DFT results

## Mg substituting for Ni at the Σ5 (310)[001] symmetric tilt grain boundary in fluorite NiSi2, substituting on the most compressed Ni site, one solute atom per 0.92 nm²
r²SCAN results
remark: not checked against measurements
energy change on moving the solute from a substitutional site in bulk NiSi$_2$ to the segregation site: -0.24 eV

## initially bare cubic TaN(100), then modified (added O: 7.8 per nm²), recoil ejection of O from the surface, outermost O atom with 2 O-Ta bonds to the surface, recoil along the outward surface normal, 0.77 nm² cell, 0 K
PBEsol on r2SCAN geometries results
remark: not checked against measurements; may be of another electronic state than r2SCAN's
single-point removal energy of neutral O with no geometry optimization: 9.85 eV

## Ir(111) with 0.25 ML of O in fcc hollows, (2×2), band of the skeletal bend at CH bonded to two C and Ru (mixed with the antisymmetric Ru-C stretch of CH bonded to two C and Ru; 2 modes per cell) at the reacting site after the step RuCp2 → Ru(C5H5)* + C5H5*, cell area 1.0 nm²
r2SCAN+rVV10 results
remark: the product may have lower forms
relative contribution of the named vibration to the band: 70 %

## β-Ga$_2$O$_3$:Pb (C2/m, [Pb] = 6.3×10²⁰ cm⁻³, on 1.67% of Ga sites), charge-neutral periodic doping, site bonded to 6 oxygen atoms, cell fixed to the undoped r2SCAN lattice, dopant site symmetry m, no spin-orbit interaction
LAK on r2SCAN geometries results
remark: not checked against measurements; another form is close in energy, and other methods may prefer it
computed ⟨E⟩ − E$_v$ of the minority-spin impurity band in the bandgap: 2.98 eV
computed minimum energy E$_{min}$ of the impurity-derived minority-spin gap states (vs. VBM): 2.76 eV
computed top of the spin-down (minority) in-gap impurity band, referenced to the valence band top: 3.03 eV
in-gap impurity band (IB) occupancy for minority spin: 0.0 %
degree of localisation on Pb of the minority-spin impurity band in the gap: 36 %
degree of localisation of the minority-spin in-gap impurity band on the atoms neighbouring Pb: 45 %

## aqueous cleavage of the Si-C bond of Si(OH)$_3$-C$_2$H$_5$ (a cluster model of a low-k film, as made or after a plasma) by HF$_2$⁻, 3 extra explicit H2O, [etchant] = 1 M, associative pathway
LC-ωPBE-D3(BJ)/SMD//B3LYP-D4 results
remark: this method missed its lab check
free energy of the pre-reaction complex with respect to the isolated reactants at 25 °C: 13.9 kJ/mol
Gibbs energy of activation Δ‡G for TS1 measured from the isolated reactants (formation of the Si-F bond, 25 °C): 70.9 kJ/mol
G(adduct intermediate) − G(separated reactants) at 25 °C: 56.2 kJ/mol
G$_{rel}$(TS2) at 25 °C (Si–C bond rupture and H transfer, separated reactants = 0): 165.0 kJ/mol
ΔG$_{PC}$ relative to isolated reactants (T = 25 °C): -86.3 kJ/mol

## the second intermediate in the aqueous cleavage of the Si-N bond of Si(OH)2-NH in the ring Si(OH)2NH(SiH2NH) (a cluster model of silicon nitride) by water (helped by H3PO4), 3 further explicit waters, etchant at 1 mol/L, associative path; at this point: adduct
ωB97M-V/SMD//B3LYP-D4 results
Wiberg index of the scissile Si–N bond to the leaving group: 0.71
net atomic charge of the leaving N from IAO population analysis: -1.20 e

## amorphous In-Zn oxide (In:Zn = 1:1), Zn atom (neighbours O at 1.89, 2.00, 2.00 and 2.03 Å; nearest metal In at 3.01 Å; 2.49 Å from the defect) at interstitial H (charge +1; as a hydroxyl; nearest metals Zn at 2.5 Å, Zn at 2.5 Å, In at 2.7 Å, In at 3.0 Å and In at 3.0 Å)
LAK ΔSCF on r2SCAN geometries results
remark: not checked against measurements; a learned potential made the glass; without the cell's charged background, about 0.2 eV higher per unit of positive charge
Zn 2p core-level binding energy shift relative to the Zn average in the defect-free film: 0.14 eV

## interstitial H near the pseudomorphic Al$_{0.5}$Ga$_{0.5}$N/GaN(0001) interface, 5.3 Å into the GaN from interface 1, the Ga face, (0001), of GaN against Al0.5Ga0.5N, bonded to 1 N at charge +1, bonded to 3 Ga at charge -1, Fermi level at the VBM of GaN, against H2 molecules
HISS results
remark: one site in one model; not checked against measurements
formation energy, charge state 0: 3.14 eV
formation energy, charge state -1: 5.57 eV